Calculated properties

* CoPdGeSi in P2₁, No. 4, (001) face, d_slab = 14.1 Å: DFT (PBEsol) avg. NN distance rNN 2.356 Å, distance between the top and bottom atomic planes of the slab 13.37 Å, shortest interatomic contact 2.286 Å
* HfZrO₄ (HZO) in P2₁/m, No. 11, (010) face, d_slab = 3.6 Å: DFT (PBEsol) specific surface energy 0.99 J/m²
* Hg₂ZnSeTe₂ in Imm2, No. 44: DFT (PBEsol) (remark: doubtful) Voigt–Reuss–Hill shear modulus 16.39 GPa, modulus of elasticity (Hill average) 44.18 GPa, VRH Poisson's ratio 0.348, polycrystalline longitudinal elastic wave velocity vl 3.095 km/s, polycrystalline shear wave velocity 1.494 km/s, Debye characteristic temperature from elastic data 160.6 K
* Hf₄Ti₂C₃N₃ in C2/m, No. 12, B_C (next to 2 Hf and 4 Ti), doped with 11.1% boron: DFT (PBEsol) a 10.50 Å, b-axis length 3.167 Å, c-axis lattice parameter 8.960 Å, mean dopant–neighbour distance over the 6 closest atoms 2.230 Å, relative change in volume per atom 0.582 %
* HfSe2 in P21/c, (001) surface, 12.9 Å film: r2SCAN meta-GGA (remark: doubtful: it includes the strain energy of another functional's geometry) specific surface energy 0.71 J/m²
* HfWVC₃ in P3m1, No. 156, (112̄0) face, d_slab = 6.3 Å: DFT (PBE) vacuum work function 3.92 eV
* TiWSi₄ in F222, No. 22, (110) face, d_slab = 4.0 Å: DFT (PBEsol) specific surface energy 2.48 J/m²
* KHg2 in Imma, (110) surface, 10.8 Å film: DFT (PBEsol) (remark: doubtful) density of states within about 0.2 eV of the Fermi energy 0.448 states/eV per atom
* WMoC in P2₁2₁2, No. 18, (001) face, d_slab = 6.0 Å: r2SCAN meta-GGA specific surface energy 3.37 J/m²
* Zn₃Ti₂Ge₃ in C2/m, No. 12, Li_Zn (next to 6 Ge, 4 Ti and 2 Zn), on 1 of 9 sublattice sites: DFT-LDA (remark: doubtful: it includes the strain energy of another functional's geometry) substitutional energy -0.10 eV
* AgInSe₂ (silver indium selenide) in P3m1, No. 156, (112̄0) face, d_slab = 4.3 Å: DFT-LDA E_vac − E_VBM 5.76 eV
* TiNiSi₄ in R3̄m, No. 166: DFT (PBEsol) a 3.642 Å, c-axis lattice parameter 22.65 Å, theoretical density 4.191 g/cc, avg. NN distance rNN 2.354 Å, shortest interatomic contact 2.285 Å